Computed values

compound & space group & system & functional & remark & a_iso(¹⁷O) [MHz] & anisotropic ¹⁷O hyperfine coupling constant b (A∥ = a + 2b) [MHz] & nuclear quadrupole coupling constant of ¹⁷O [MHz] & spin density integrated over the atom's Voronoi cell [electrons] \\
\hline
monoclinic HfO2 & P21/c & N on O's site next to Sc on Hf's site, charge -1, spin 1/2, on the O site with 4 Hf at a mean 2.20 Å, about C1 symmetry, nucleus: O with 3 Hf at 2.11 to 2.23 Å and 1 Sc at 2.22 Å, 2.75 Å from the atom with the most spin & PBEsol on HSE06 geometries & this charge is never the stable one & -7.45 & -6.00 & -0.73 & 0.036 \\